* Ca2HfPtO6 (C2/m, monoclinic): PET-OMat-S (machine-learned potential) minimum optical phonon frequency ω_min at the Γ point (imaginary modes negative) 69.53 1/cm
* hexagonal CdSe, under +0.75% shear between [11-20] and [1-100]: PET-OMat-S (machine-learned potential) minimum optical phonon frequency ω_min at the Γ point (imaginary modes negative) 37.19 1/cm
* CdSnF6 (R-3), +4.5% biaxial strain in the (0001) plane, other dimensions held: GGA-PBE minimum optical phonon frequency ω_min at the Γ point (imaginary modes negative) 43.35 1/cm, average ε∞ 2.160, n_avg (long-wavelength limit, mean over directions) 1.470, birefringence Δn (ne − no) 0.003
* HfWO5 (Pm): PET-OMAD-S (machine-learned potential) minimum optical phonon frequency ω_min at the Γ point (imaginary modes negative) -76.64 1/cm